We ran r2SCAN meta-GGA on Bi24V2O41 (P222) and found that its average volume of bismuth atoms by Bader partitioning is 20.0 Å^3, its average volume of vanadium atoms by Bader partitioning is 7.4 Å^3 and its average volume of oxygen atoms by Bader partitioning is 14.5 Å^3.
We ran r2SCAN meta-GGA on sodium octafluoroprotactinate(V) (Na3PaF8) (Pm-3m) and found that its average volume of sodium atoms by Bader partitioning is 8.1 Å^3, its average volume of protactinium atoms by Bader partitioning is 14.7 Å^3 and its average volume of fluorine atoms by Bader partitioning is 14.8 Å^3.
When Ba3Co(CN)3 (P63/m) is calculated with r2SCAN meta-GGA, the average volume of barium atoms by Bader partitioning is 27.8 Å^3, the average volume of cobalt atoms by Bader partitioning is 20.1 Å^3, the average volume of carbon atoms by Bader partitioning is 11.5 Å^3 and the average volume of nitrogen atoms by Bader partitioning is 20.3 Å^3.
We ran r2SCAN+rVV10 on Ag3Bi2SnTe6 (C2/m) and found that its average volume of silver atoms by Bader partitioning is 20.6 Å^3, its average volume of bismuth atoms by Bader partitioning is 26.6 Å^3, its average volume of tin atoms by Bader partitioning is 24.2 Å^3 and its average volume of tellurium atoms by Bader partitioning is 33.6 Å^3.
When MgCPH6Cl3 (P1) is calculated with r2SCAN+rVV10, the average volume of magnesium atoms by Bader partitioning is 5.5 Å^3, the average volume of carbon atoms by Bader partitioning is 13.6 Å^3, the average volume of phosphorus atoms by Bader partitioning is 8.4 Å^3, the average volume of hydrogen atoms by Bader partitioning is 7.6 Å^3 and the average volume of chlorine atoms by Bader partitioning is 32.4 Å^3.
When RbKAgAs (Ama2) is calculated with r2SCAN+rVV10, the average volume of rubidium atoms by Bader partitioning is 28.6 Å^3, the average volume of potassium atoms by Bader partitioning is 23.5 Å^3, the average volume of silver atoms by Bader partitioning is 30.4 Å^3 and the average volume of arsenic atoms by Bader partitioning is 39.9 Å^3.
We ran r2SCAN meta-GGA on Y2Fe2Al (P4/mbm) and found that its average volume of yttrium atoms by Bader partitioning is 16.5 Å^3, its average volume of iron atoms by Bader partitioning is 22.0 Å^3 and its average volume of aluminum atoms by Bader partitioning is 23.7 Å^3.
We ran r2SCAN+rVV10 on Ti3NbS8 (R-3m) and found that its average volume of titanium atoms by Bader partitioning is 8.7 Å^3, its average volume of niobium atoms by Bader partitioning is 11.8 Å^3 and its average volume of sulfur atoms by Bader partitioning is 25.0 Å^3.
When NiRh3Zn6 (P21/m) is calculated with r2SCAN meta-GGA, the average volume of nickel atoms by Bader partitioning is 12.6 Å^3, the average volume of rhodium atoms by Bader partitioning is 16.5 Å^3 and the average volume of zinc atoms by Bader partitioning is 11.4 Å^3.
When Pb3O2(TeO3) (Cmc21) is calculated with r2SCAN+rVV10, the average volume of lead atoms by Bader partitioning is 25.4 Å^3, the average volume of tellurium atoms by Bader partitioning is 19.9 Å^3 and the average volume of oxygen atoms by Bader partitioning is 14.6 Å^3.
When low-temperature chromium triiodide is calculated with r2SCAN+U+rVV10, the average volume of chromium atoms by Bader partitioning is 11.6 Å^3 and the average volume of iodine atoms by Bader partitioning is 41.9 Å^3.
We ran r2SCAN meta-GGA on PdCu2Au9 (P4/mmm) and found that its average volume of palladium atoms by Bader partitioning is 15.3 Å^3, its average volume of copper atoms by Bader partitioning is 11.5 Å^3 and its average volume of gold atoms by Bader partitioning is 17.6 Å^3.
When Rb2YInI6 (R3) is calculated with r2SCAN+rVV10, the average volume of rubidium atoms by Bader partitioning is 32.2 Å^3, the average volume of yttrium atoms by Bader partitioning is 15.9 Å^3, the average volume of indium atoms by Bader partitioning is 31.1 Å^3 and the average volume of iodine atoms by Bader partitioning is 56.1 Å^3.
When Ti3AsN (Cmcm) is calculated with r2SCAN meta-GGA, the average volume of titanium atoms by Bader partitioning is 10.7 Å^3, the average volume of arsenic atoms by Bader partitioning is 22.4 Å^3 and the average volume of nitrogen atoms by Bader partitioning is 11.8 Å^3.
When Ag2Zn5Ga5 (C2/m) is calculated with r2SCAN meta-GGA, the average volume of silver atoms by Bader partitioning is 19.1 Å^3, the average volume of zinc atoms by Bader partitioning is 14.8 Å^3 and the average volume of gallium atoms by Bader partitioning is 17.7 Å^3.
We ran r2SCAN+rVV10 on C18H12BrNO3 (P1) and found that its average volume of carbon atoms by Bader partitioning is 10.6 Å^3, its average volume of hydrogen atoms by Bader partitioning is 6.5 Å^3, its average volume of oxygen atoms by Bader partitioning is 16.1 Å^3, its average volume of nitrogen atoms by Bader partitioning is 7.0 Å^3 and its average volume of bromine atoms by Bader partitioning is 37.0 Å^3.
We ran r2SCAN meta-GGA on Sr2PdAg3In4 (P-4m2) and found that its average volume of strontium atoms by Bader partitioning is 21.1 Å^3, its average volume of palladium atoms by Bader partitioning is 25.5 Å^3, its average volume of silver atoms by Bader partitioning is 26.5 Å^3 and its average volume of indium atoms by Bader partitioning is 25.8 Å^3.
We ran r2SCAN meta-GGA on ZrTiBi (I4/mmm) and found that its average volume of zirconium atoms by Bader partitioning is 18.6 Å^3, its average volume of titanium atoms by Bader partitioning is 14.9 Å^3 and its average volume of bismuth atoms by Bader partitioning is 32.5 Å^3.
When LiCaVF6 (P312) is calculated with r2SCAN+U, the average volume of lithium atoms by Bader partitioning is 2.9 Å^3, the average volume of calcium atoms by Bader partitioning is 12.0 Å^3, the average volume of vanadium atoms by Bader partitioning is 7.6 Å^3 and the average volume of fluorine atoms by Bader partitioning is 14.8 Å^3.
When MgInCrS4 (Imma) is calculated with r2SCAN meta-GGA, the average volume of magnesium atoms by Bader partitioning is 6.6 Å^3, the average volume of indium atoms by Bader partitioning is 14.7 Å^3, the average volume of chromium atoms by Bader partitioning is 10.0 Å^3 and the average volume of sulfur atoms by Bader partitioning is 28.3 Å^3.
We ran r2SCAN+rVV10 on K2AuTlO (P21/m) and found that its average volume of potassium atoms by Bader partitioning is 22.3 Å^3, its average volume of gold atoms by Bader partitioning is 46.1 Å^3, its average volume of thallium atoms by Bader partitioning is 27.3 Å^3 and its average volume of oxygen atoms by Bader partitioning is 19.8 Å^3.
When NaAgPbBr4 (Imma) is calculated with r2SCAN+rVV10, the average volume of sodium atoms by Bader partitioning is 9.4 Å^3, the average volume of silver atoms by Bader partitioning is 25.4 Å^3, the average volume of lead atoms by Bader partitioning is 25.2 Å^3 and the average volume of bromine atoms by Bader partitioning is 39.4 Å^3.
When SnTe2Se6 (C2/m) is calculated with r2SCAN+rVV10, the average volume of tin atoms by Bader partitioning is 17.1 Å^3, the average volume of tellurium atoms by Bader partitioning is 21.9 Å^3 and the average volume of selenium atoms by Bader partitioning is 30.9 Å^3.
We ran r2SCAN meta-GGA on Zr9Mo4Rh (P63/mmc) and found that its average volume of zirconium atoms by Bader partitioning is 18.7 Å^3, its average volume of molybdenum atoms by Bader partitioning is 23.0 Å^3 and its average volume of rhodium atoms by Bader partitioning is 26.7 Å^3.